Computed values

compound	symmetry	case	theory	remark	result
Mo2S3Te	P-6m2	+2% biaxial strain in the (0001) plane, other dimensions held	MACE-MPA-0+D3(BJ) (machine-learned potential)	-	strain energy per atom 12.52 meV atom⁻¹; average in-plane normal stress (+ tensile, − compressive) 4.923 GPa
WMoSe4	P-6m2	+2.4% biaxial strain in the (0001) plane	PET-OMAD-S+D3(BJ) (machine-learned potential)	-	strain energy per atom 15.96 meV atom⁻¹; average in-plane normal stress (+ tensile, − compressive) 5.460 GPa
PdCo2	Immm	biaxially strained by +3% in the (001) plane	PBEsol	doubtful	strain energy per atom 22.33 meV atom⁻¹
iron (Fe)	I4/mmm	(001) in-plane biaxial strain of +2%, no out-of-plane cell relaxation	EAM (force field)	doubtful	strain energy per atom 3.246 meV atom⁻¹; average in-plane normal stress (+ tensile, − compressive) 2.248 GPa
LiNaCs4Sb2Cl12	I4/mmm	uniaxial [001] strain of -1%	PET-OMat-S+D3(BJ) (machine-learned potential)	-	strain energy per atom 0.475 meV atom⁻¹; stress along the uniaxial loading direction (positive for tension) -0.505 GPa
bismuth scandate (BiScO3)	Pnma	under uniaxial strain of +3% in the [100] direction, other dimensions fixed	PBEsol	-	strain energy per atom 8.484 meV atom⁻¹; stress along the uniaxial loading direction (positive for tension) 7.292 GPa
hexagonal gallium phosphide	-	biaxially strained by -0.75% in the (0001) plane	GFN1-xTB (tight binding)	-	strain energy per atom 1.283 meV atom⁻¹; average in-plane normal stress (+ tensile, − compressive) -1.230 GPa
mohite (dicopper tin trisulfide)	-	biaxially strained by +2% in the (001) plane	PET-OMat-S (machine-learned potential)	-	strain energy per atom 5.959 meV atom⁻¹; average in-plane normal stress (+ tensile, − compressive) 2.297 GPa
ordered Sn0.6Ge0.2Si0.2	R3m	biaxially strained by -1% in the (0001) plane	PET-OMat-S (machine-learned potential)	-	strain energy per atom 2.007 meV atom⁻¹; average in-plane normal stress (+ tensile, − compressive) -1.061 GPa
GeSb2Se4	-	2D form, in-plane strain: +1.5%, biaxial	rev-vdW-DF2	-	strain energy per atom 2.810 meV atom⁻¹; mean in-plane stress (σ_xx + σ_yy)/2 (negative in compression) 1.521 N/m
8H-zinc sulfide	P63mc	biaxially strained by -1% in the (10-10) plane	PBEsol	-	strain energy per atom 1.828 meV atom⁻¹; average in-plane normal stress (+ tensile, − compressive) -1.380 GPa
ordered Ge0.9Si0.1	I-4m2	biaxially strained by +2.4% in the (001) plane	r2SCAN	-	strain energy per atom 10.51 meV atom⁻¹; average in-plane normal stress (+ tensile, − compressive) 3.121 GPa